First-principles data

Compound	Space group	Case	Theory	Remark	Result
α-alumina	R-3c	Zn_{Al}–Hf_{Al}, charge +1, spin 1/2, about C1 symmetry, nucleus: O with 3 Al at 1.84 to 1.94 Å and 1 Zn at 1.91 Å, 3.08 Å from the atom with the most spin	DD-PBE0 on HSE06 geometries	HSE06, which gave the structure, may spread the hole too far	isotropic part of the ¹⁷O hyperfine tensor -5.31 MHz; ¹⁷O dipolar hyperfine coupling T (A∥ = a_iso + 2T) -10.1 MHz; e²qQ/h for ¹⁷O 2.27 MHz; Voronoi atomic spin population ρ 0.056 electrons
m-hafnium oxide	-	Li_{i}–C_{O}, charge 0, spin 1/2, on the O site with 4 Hf at a mean 2.20 Å, about C1 symmetry, nucleus: O with 3 Hf at 2.07 to 2.17 Å and 1 Li at 2.08 Å, 2.79 Å from the atom with the most spin	r2SCAN on HSE06 geometries	in a test radical the isotropic part was over 25% off the all-electron value	isotropic part of the ¹⁷O hyperfine tensor -9.35 MHz; ¹⁷O dipolar hyperfine coupling T (A∥ = a_iso + 2T) -3.41 MHz